Simulation summary

When an extra Ru atom in amorphous LaAlO3 (charge +3, Fermi level at mid-gap, mean over cells' lowest sites) is calculated with r2SCAN+rVV10 on r2SCAN geometries (remark: not checked against measurements; a learned potential made the glass), the formation energy in the Ru-rich limit (bulk Ru reference) is 3.03 eV and the solution energy relative to a free Ru atom is -3.64 eV.
We ran transition-state theory on rev-vdW-DF2//r2SCAN+rVV10 on the reaction [C4H11N]* + HfCl4 → [C4H11N]·HfCl4* at a full inhibitor layer of butylamine (bound by BuNH2 → C4H11N*; 1.7 per nm²) on amorphous Si3N4 with 4.3 NH2 and 4.3 NH per nm² (1.16 nm² cell, gas at 10 Pa) (remark: not checked against measurements; an unconfirmed saddle; its edge-sharing tetrahedra may be unusually reactive; one patch of a glass that a learned potential made; the reference layer relaxed to a lower form; the slab has a lower form; with estimated vibrations) and found that its log10(k/s⁻¹) from the adsorbed state at 250 °C is -1.2.